DFT results

HfTiNi6 (P-6m2) by DFT-PBEsol -> phonon-limited resistivity at 300 K 21.7 μΩ cm
Ir3W2Zn (P4/mmm, No. 123) by DFT-r2SCAN -> phonon-limited resistivity at 300 K 9.2 μΩ cm
V3N2 (R-3c), on the lattice of Nb3N2 by DFT-PBEsol (remark: doubtful) -> phonon-limited resistivity at 300 K 166.5 μΩ cm
AlZrIn6 (P4/mmm) by DFT-r2SCAN -> phonon-limited resistivity at 300 K 36.5 μΩ cm
GeHfNZr (P-6m2, No. 187) by DFT-r2SCAN -> phonon-limited resistivity at 300 K 23.3 μΩ cm
Mg4CuZn (I422) by DFT-PBEsol -> phonon-limited resistivity at 300 K 5.2 μΩ cm
Al3InNi4 (P4/mmm, No. 123) by DFT-r2SCAN -> phonon-limited resistivity at 300 K 7.4 μΩ cm
CuAl2Se4 (P-42m) by DFT-PBEsol -> phonon-limited resistivity at 300 K 58.2 μΩ cm
Hf3Mo2N6Zr (P-6m2, No. 187) by DFT-r2SCAN (remark: doubtful) -> phonon-limited resistivity at 300 K 201.8 μΩ cm
TaW2 (Fd-3m, No. 227) by DFT-r2SCAN -> phonon-limited resistivity at 300 K 48.3 μΩ cm
CaLa2Ni2 (Cmmm, No. 65) by DFT-r2SCAN -> phonon-limited resistivity at 300 K 60.4 μΩ cm
W2AlSi3 (P4mm) by DFT-PBEsol -> phonon-limited resistivity at 300 K 22.8 μΩ cm
AgMo6Ni (Pm-3, No. 200) by DFT-PBEsol -> phonon-limited resistivity at 300 K 48.1 μΩ cm
BaGe2NiRu (I-4m2, No. 119) by DFT-r2SCAN -> phonon-limited resistivity at 300 K 25.3 μΩ cm
PtRuW2 (Amm2, No. 38) by DFT-r2SCAN -> phonon-limited resistivity at 300 K 58.8 μΩ cm
HfTa2W3 (P-3m1, No. 164), lattice fixed to that of TiTa2W3 by DFT-PBEsol -> phonon-limited resistivity at 300 K 13.3 μΩ cm
AlGaTa4 (I422, No. 97) by DFT-PBEsol -> phonon-limited resistivity at 300 K 46.2 μΩ cm
Al3Rh (Pm-3n, No. 223) by DFT-PBEsol -> phonon-limited resistivity at 300 K 20.5 μΩ cm
HfN3Ti2 (Immm, No. 71) by DFT-PBEsol -> phonon-limited resistivity at 300 K 18.5 μΩ cm
TiTa3Zr2N6 (R32) by DFT-r2SCAN -> phonon-limited resistivity at 300 K 38.4 μΩ cm
N3Nb2Ti2 (I4/mmm, No. 139), lattice fixed to that of Ti2Mo2N3 by DFT-r2SCAN -> phonon-limited resistivity at 300 K 27.8 μΩ cm
Ti2Nb2C3 (I4/mmm) by DFT-PBEsol -> phonon-limited resistivity at 300 K 28.0 μΩ cm
Ir2NiSi6 (P-3m1, No. 164), lattice fixed to that of Co2NiSi6 by DFT-r2SCAN -> phonon-limited resistivity at 300 K 14.6 μΩ cm
MgSr5 (R32, No. 155) by DFT-PBEsol (remark: doubtful) -> phonon-limited resistivity at 300 K 108.3 μΩ cm